First-principles data

AlGa3Sb2As2 (Amm2, No. 38) by LDA (remark: doubtful: it includes the strain energy of another functional's geometry) → excess enthalpy over a mechanical mixture of Cmmm Al2SbAs and Cmmm Ga2SbAs 5.868 meV per atom
Al3GaSb2As2 (Amm2) by sX-LDA (remark: doubtful: it includes the strain energy of another functional's geometry) → excess enthalpy over a mechanical mixture of Cmmm Al2SbAs and Cmmm Ga2SbAs 2.729 meV per atom